DFT results

| compound | method | remark | E_seg relative to the most stable bulk Cu site (negative = bound) [eV] |
|---|---|---|---|
| Mn grain-boundary diffusion in fcc Cu along the Σ5 (310)[001] symmetric tilt boundary | PBEsol | the same calculation in r2SCAN missed its lab check | -0.39 |